KP₃O₈ (C2/m, no. 12) | HSE06 | calculated smallest valence-to-conduction band gap at the same k-point 7.207 eV | median optical transition energy E_med 15.95 eV
GaHf₄GeSi₂ (P-6m2, no. 187) | rSCAN | calculated band gap 0.00 eV
Ag2ZrSe3 (Cmc21) | MACE-MPA-0 (machine-learned potential) | bulk elastic modulus 19 GPa
CdPb₃SeTe₃ (Cm, no. 8), +3% biaxial strain in the (001) plane | WC | calculated smallest valence-to-conduction band gap at the same k-point 0.893 eV
PtFr₂F₆ (Fm-3m, no. 225) | PBEsol | median optical transition energy E_med 11.38 eV
C₄Cl₃CoO₄Pb (R3, no. 146), on the lattice of C4Cl3CoO4Ge | r2SCAN+D3(BJ) | electron effective mass m* 2.07 m_0
Ta2TiVC3 (Cm) | r²SCAN | R at 589 nm 51.18 % | refractive index at 589 nm 3.672 | k at 589 nm 2.873 | refractive index at 193 nm 2.091 | k at 193 nm 2.200
CuMgSe2 (Cmc21) | PET-OMat-S (machine-learned potential) | atomic volume 22.3 Å³/atom
Cu₄Ag₃Ni (P2/m, no. 10) | HSE06 (remark: doubtful: it includes the strain energy of another functional's geometry) | ΔE_f 0.16 eV per atom
RbHSe (P2₁/m, no. 11) | RPA@r2SCAN (remark: doubtful: it includes the strain energy of another functional's geometry) | ΔE_f -0.83 eV per atom
Cs4SnPb3Br12 (I4/m) | HSE03 | calculated band gap 1.96 eV
C₁₀H₈Cl₂CuI₂N₂ (P-1, no. 2), +1.5% uniaxial strain along [100], other dimensions held | HSEsol | directional harmonic mean hole mass ⟨1/m_h*⟩⁻¹ 1.536 m_0 | maximum spin magnetic moment on a single atom 0.658 μB